r²SCAN + SOC run on LiSi2N3 in Cmc21 finished: SOC-induced valence-band spin splitting = 1 meV, energy separation of the spin-split conduction bands = 0.00 meV